Simulation summary

According to HSE06-D3(BJ)//r²SCAN+rVV10 with a ωB97M-V cluster correction, the etch step (*O)SiF3 + Cl(g) → *O• + SiClF3(g) (Cl• breaking the last Si-O back bond, from the Si side; once the site has reacted with 1 HF) on F-covered α-quartz SiO$_2$(0001) at 9.7 F nm⁻² (1.44 nm^2 surface supercell) (remark: not checked against measurements) has an energy change on desorption of the gaseous product of 0.43 eV.